N-for-O substitution in amorphous In-Ga oxide with 3 In to every 1 Ga, at an O site originally bonded to Ga at 1.82 Å, In at 2.23 Å, In at 2.24 Å by DD-PBE0 (remark: a learned potential made the glass; not checked against measurements, and a related check on crystals missed; one site in one model) -> (+/-) thermodynamic transition level below the conduction band edge 0.79 eV, (+/-) thermodynamic transition level above the valence band edge 2.21 eV
GaN, substitutional magnesium on the gallium site (Mg_Ga), charge 0, spin 1/2, about C1 symmetry, nucleus: N with 4 Ga at 1.94 to 1.96 Å, 3.13 Å from the atom with the most spin, mean of 2 alike by r²SCAN on HSE06 geometries (remark: may not be the lowest state of this charge; the cell is far too small for this state) -> quadrupolar coupling constant CQ for nitrogen-14 0.04 MHz, atomic spin population (Voronoi partitioning) 0.023 electrons
antipolar orthorhombic (Pbca) Hf0.5Zr0.5O2 with Lu on 6.25% of the cation sites and compensating vacancies on 1.56% of the O sites, stress-free, one quasi-random Hf15Zr15Lu2O63 cell by r2SCAN (remark: not checked against measurements) -> shortest edge length of the pseudo-cubic unit cell 5.038 Å, length of the middle pseudocubic axis 5.103 Å, largest of the three pseudocubic cell lengths 5.256 Å
h-BN, zinc interstitial (Znᵢ) by G₀W₀@r²SCAN + r²SCAN+rVV10 relaxation energies (remark: a lower state may be missing; the host's gap may be too narrow; not converged with the cell's size; not checked against measurements) -> (+/0) thermodynamic transition level above the valence band edge 3.15 eV, (0/-) thermodynamic transition level above the valence band edge 5.70 eV